Hf4ScNb11C16 (Immm) by mBEEF -> density of states within about 0.4 eV of the Fermi energy 0.304 states/eV per atom